Calculated properties

At the PBEsol level, Cs2BaSrCl6 (P4/m) shows a formation energy per atom of -2.4 eV per atom.
At the LDA level, W8Al3B (P422) shows a formation energy per atom of 0.1 eV per atom.
According to HISS, Be2Ge2BiSb3 (C2) (on the lattice of Be2Si2BiSb3) has a calculated direct band gap of 0.953 eV.
At the r2SCAN level, orthorhombic LaInO3 (Pnma) shows a frequency of the lowest Γ-point optical mode (negative values denote imaginary frequencies) of 74.92 1/cm, a direction-averaged optical dielectric constant of 4.478 and a n_∞ (orientational average) of 2.116.